DFT results

- PON in I-43m: r2SCAN meta-GGA compression modulus 14 GPa [lab value: PON (cristobalite-type, I-42d): bulk modulus 80 GPa (298 K, rough Birch-Murnaghan fit to all P-V data, including above the 12-20 GPa transition, synchrotron X-ray diffraction compression)]